First-principles data

According to PBEsol ΔSCF on HSE06 geometries, a Si atom (bonded to 3 Si at 2.36 to 2.44 Å and 1 Ge at 2.66 Å; 2.2 Å from the defect's centre; 2.3 Å into the Si0.75Ge0.25 from the interface) at a Ge vacancy (charge 0; 0.5 Å into the Si0.75Ge0.25 from the interface) in a stack of SiO2 on Si0.75Ge0.25(001) strained to Si (remark: atoms' shifts narrowly missed their lab check; one small model of the interface; the alloy is an ordered stand-in; atoms move off their sites; the frozen core made Si's shifts 12% too large in test molecules) has a Si 2p CLS vs. the same atom with the defect absent of 0.23 eV, a Si 2p binding-energy shift excluding final-state screening, vs. the same atom with no defect of 0.47 eV and a Si 2p chemical shift due to final-state effects, relative to the same atom in the defect-free system of -0.24 eV.

At the PBE0-D3(BJ)/SMD//B3LYP-D4 level, aqueous Si–H oxidation of Si(OH)3-H with HO2⁻ as the oxidizing agent (stepwise oxidation mechanism, 3 additional explicit waters, etchant concentration 1 mol/L) (remark: this method missed its lab check) shows a free energy of activation ΔG_act (25 °C, max. rise from reactants or any prior minimum) of 54.4 kJ mol⁻¹ and a log10 of the Eyring rate constant per bond (s⁻¹) at 25 °C and 1 M etchant of 3.3.

According to PBEsol ΔSCF on r2SCAN geometries, a substitutional nitrogen dopant in cubic diamond (C) (charge -1, atom: N with 3 C at 1.44 Å, part of the defect) (remark: such values missed their lab check) has a N 1s binding energy minus that of nitrogen substituting for carbon in charge state +1 of -4.92 eV.

According to RPBE on rescaled r2SCAN geometries, a substrate-free layer, 2.9 nm thick, parallel to the (110) plane of Mo in Im-3m, No. 229 (13 layers of atoms, upper face decorated with ordered hydrogen adatoms (7.1 nm⁻²), J ∥ [001], T = 300 K) (remark: not checked against measurements) has a Sharvin conductance per unit width with EF shifted by -0.2 eV of 39.7 G₀/nm, a Sharvin conductance per unit width with EF shifted by -0.1 eV of 41.0 G₀/nm, a Sharvin conductance per unit width with EF shifted by +0.1 eV of 43.0 G₀/nm and a Sharvin conductance per unit width with EF shifted by +0.2 eV of 46.3 G₀/nm.